DFT results

According to RPBE+D3, GeSi₃O₈ (C2/m) has a mean electron effective mass of 0.44 m_e.

According to r2SCAN, Y₂PbTiO₆ (R32) has a mean electron effective mass of 2.46 m_e.

As measured, SiC (R3m) has an electron mass of 1 m_e (15R). At the WC level, 15R-SiC shows a mean electron effective mass of 0.35 m_e.

At the PBE level, Pb2ZnS3 (I4/mmm) shows a mean electron effective mass of 0.22 m_e.

At the LDA level, CsLiClI (R3m) shows a mean electron effective mass of 0.40 m_e.

According to PBEsol, Ge₃Si₃N₈ (R3̄m) has a mean electron effective mass of 0.37 m_e.

At the PBEsol level, Al2TaNbS8 (C2) shows a mean electron effective mass of 0.74 m_e.

According to PBE, HfZrGe₂O₈ (I4̄) has a mean electron effective mass of 0.77 m_e.

According to WC, an atomically thin sheet of GeBiSbTe₄ (ε_biax = +2% in plane) (remark: doubtful: the gap is so narrow that the bands may be inverted) has a mean electron effective mass of 0.09 m_e.

According to LAK, Sr₂OBr₂ (Cmmm) (in the Sr₂OCl₂ lattice) has a mean electron effective mass of 0.58 m_e.

According to PBEsol, Pb₂ZrGeN₄ (Cm) (pressure: 10 GPa) has a mean electron effective mass of 0.48 m_e.

At the r2SCAN level, BaHgGeSe₄ (Ama2) shows a mean electron effective mass of 0.47 m_e.

At the PBE level, SnSi₄ (Cm) (-0.5% (010) biaxial strain) (remark: doubtful: the gap is so narrow that the bands may be inverted) shows a mean electron effective mass of 0.28 m_e.

According to LDA+U, AuSbV₂O₇ (C2) (+1.5% (001) biaxial strain) (remark: doubtful) has a mean electron effective mass of 1.94 m_e.

According to GFN1-xTB (tight binding), WMoS₄ (R3m) (-1.5% strain applied along the [11̄00] axis) (remark: doubtful: it relaxed to a cell whose proportions differ from the given one's by over 8%) has a mean electron effective mass of 0.89 m_e.

According to LDA, an atomically thin sheet of PtO₂ has a mean electron effective mass of 1.36 m_e.

According to LDA, Pb₂TiSnO₆ (P4mm) (-1.2% strain applied along the [001] axis) has a mean electron effective mass of 0.48 m_e.

At the PBEsol level, PbFe₂TiO₆ (R3) (remark: doubtful) shows a mean electron effective mass of 5.16 m_e.

According to r2SCAN, cubic CaF₂ (+1% (111) biaxial strain) has a mean electron effective mass of 0.56 m_e.

At the GLLB-SC level, BaSrTi2O6 (I4mm) shows a mean electron effective mass of 0.78 m_e.

At the LAK level, AgAlSSe (R3m) shows a mean electron effective mass of 0.18 m_e.

According to PBEsol, RbSnBr3 (Pm-3m) (+1% biaxial strain in the (111) plane) (remark: doubtful: the gap is so narrow that the bands may be inverted) has a mean electron effective mass of 0.06 m_e.

At the PBE level, SnGeO4 (P2/c) (+2% biaxial strain in the (001) plane, other dimensions held) shows a mean electron effective mass of 0.15 m_e.

At the PBEsol level, Si₂GeO₆ (C222) (-2% strain applied along the [100] axis) shows a mean electron effective mass of 0.54 m_e.